Simulation summary

ordered GaTe₀.₅Se₀.₅ (space group #156) was studied in PBE+D3(BJ), where its electron effective mass equals 0.09 m_e.
A two-dimensional (2D) nanosheet of PtSeTe was studied in HSE06@PBE (remark: doubtful), where its ionization energy equals 5.78 eV.
The neutral Pb self-interstitial in Pb₆SnSe₇ (lead tin selenide) (space group #139) (periodic cell with 28 atoms) was studied in WC, where its computed HOMO-LUMO energy gap ΔE_HL equals 0.000 eV.
Within GGA-PBE, ZrSn₂GeSi₂N₈ (space group #6) (remark: doubtful) is found to have a directionally averaged hole effective mass (harmonic mean) of 7.672 m_e.
Experimentally, bulk GeSe (orthorhombic, Pnma) has a band gap of 1.16 eV. Within HSE06@PBE, a (112̄0) slab of rhombohedral GeSe (15.7 Å thick layer) is found to have a computed E_g of 0.95 eV.
In experiments on Sb2Se3 (Pnma), the electron affinity is 4.15 eV. Within LDA, a two-dimensional (2D) nanosheet of Sb₂Se₃ (space group #62) (1 ML) is found to have an electron affinity χ of 4.57 eV.
Within GGA-PBE, the neutral Ru self-interstitial in hcp Ru (space group #194) (periodic cell with 36 atoms) is found to have a DOS within ~0.4 eV of E_F of 0.816 states/eV per atom.
Within LDA, a sheet of WS2 is found to have a cell length a of 3.130 Å, an average nearest-neighbor distance ⟨d_NN⟩ of 2.390 Å, a height difference Δz between the highest and lowest atoms of 3.129 Å and an average distance from S to its 3 nearest neighbors of 2.390 Å.
Within GLLB-SC, a two-dimensional (2D) nanosheet of MoSeTe (space group #164) (thickness of 3 layers) is found to have a directionally averaged hole effective mass (harmonic mean) of 0.781 m_e.
Within GGA-PBEsol, a (100) slab of intermetallic Li₂Sn₅ (space group #127) (10.2 Å thick layer) is found to have a work function of 3.89 eV.
In experiments on In0.5Al0.5N (alloy, wurtzite, P63mc), the optical gap is 2.56 eV (film, sputtered on sapphire, degenerate n-type 10^20-10^21 cm-3, Burstein-Moss shifted). ordered In₀.₅Al₀.₅N (space group #31) was studied in HSE06@PBE, where its computed E_g equals 2.17 eV.
NiPtF₆ (nickel platinum fluoride) (space group #148) was studied in GGA-PBEsol (remark: doubtful), where its computed maximum gap around the Fermi energy equals 0.964 eV and its computed HOMO-LUMO energy gap ΔE_HL equals 0.964 eV.
Within r²SCAN, Si4SnGe3 (space group P-43m) is found to have an enthalpy of formation of 0.08 eV/atom.
In the lab, undoped Lu2O3 (cubic, Ia-3) shows a band gap of 5.8 eV. A neutral Lu vacancy defect (site 2 of 2) in C-type Lu₂O₃ (periodic cell with 40 atoms) was studied in GGA-PBEsol (remark: doubtful), where its computed maximum gap around the Fermi energy equals 3.857 eV.
Within r2SCAN+D3(BJ), ordered Hf₀.₈Zr₀.₂Se₂ (space group #12) is found to have an average volume per atom of 25.2 Å³/atom.
CsH₂AsO₄ (space group #11) was studied in MACE-MPA-0+D3(BJ) (machine-learned potential), where its highest Γ-point phonon frequency of the simulation cell equals 2855 cm⁻¹.
Within PBE+D3(BJ), a neutral Nb vacancy defect in NbS₂ (niobium sulfide) (space group #194) (24-atom simulation cell, S-rich chemical potentials) is found to have a defect formation enthalpy ΔH_f of 2.27 eV.
Neutral O at an interstitial site in ScBAs₂ (space group #8) (periodic cell with 36 atoms) was studied in GGA-PBE, where its maximum host-atom displacement Δr_max equals 0.698 Å.
Ni at the Al position (next to 1 As and 3 P) in Ga₃Al₂P₃As₂ (space group #8) (on 1 of 6 sublattice sites) was studied in r²SCAN (remark: doubtful: the moment doesn't fit the electron count, so bands are partly filled on this k-mesh), where its total spin magnetic moment of the cell equals 1.78 μ_B and its highest spin moment of any atom equals 1.033 μ_B.
FeSn2 (space group I4/mcm) was studied in WC (remark: not the ground state), where its net spin moment equals 0.48 μ_B/atom.
Within GGA-PBEsol, a (100) slab of Si₂CN₄ (space group #41) (8.3 Å thick layer) is found to have an average nearest-neighbor distance ⟨d_NN⟩ of 1.481 Å, a height difference between the highest and lowest nuclei in the film of 6.804 Å and a separation of the closest pair of atoms of 1.199 Å.
Within r²SCAN, a neutral Li interstitial in In2O3 (space group Pbcn) (40-atom cell, O-rich) is found to have a defect formation enthalpy ΔH_f of 0.36 eV.
Within r2SCAN+rVV10, TiSn₂S₆ (titanium tin sulfide) (space group #12) is found to have a computed minimum direct band gap of 0.715 eV.
A (001) slab of ordered Ge₀.₅Si₀.₅O₂ (space group #4) (21.1 Å thick layer) was studied in GGA-PBEsol, where its average nearest-neighbor distance ⟨d_NN⟩ equals 1.653 Å, its height difference between the highest and lowest nuclei in the film equals 20.75 Å and its separation of the closest pair of atoms equals 1.619 Å.
Within GGA-PBE, a (0001) slab of hcp Sc (space group #194) (10.2 Å thick layer) (remark: doubtful: it includes the strain energy of another functional's geometry) is found to have an E_surf of 1.28 J/m2.
Within GGA-PBEsol, a (112̄0) slab of wurtzite AlSb (13.1 Å thick layer) is found to have an average nearest-neighbor distance ⟨d_NN⟩ of 2.652 Å, a height difference between the highest and lowest nuclei in the film of 11.36 Å and a separation of the closest pair of atoms of 2.625 Å.
Ge₃C (space group #115) was studied in GGA-PBEsol, where its transverse sound velocity v_t of the polycrystalline aggregate equals 3.380 km/s and its Debye temperature from elastic constants equals 435.2 K.
Y₂ScInN₄ (yttrium scandium indium nitride) (space group #139) was studied in HSE03, where its computed maximum gap around the Fermi energy equals 1.213 eV and its computed HOMO-LUMO energy gap ΔE_HL equals 1.213 eV.
Cl at the S position (site 3 of 3) in Hf₃Zr₂S₃Se₇ (space group #156) (on 1 of 9 sublattice sites) was studied in rVV10, where its substitutional energy equals 0.02 eV.
Within GGA-PBEsol, Zn₃Al₂S₆ (zinc aluminum sulfide) (space group #146) is found to have an enthalpy of formation of -0.94 eV/atom.
Within r²SCAN, ordered In₁.₅Al₀.₅O₃ (space group #146) (remark: doubtful) is found to have a directionally averaged hole effective mass (harmonic mean) of 2.581 m_e.
V2WO8 (space group P2) was studied in HSE, where its computed E_g equals 2.18 eV.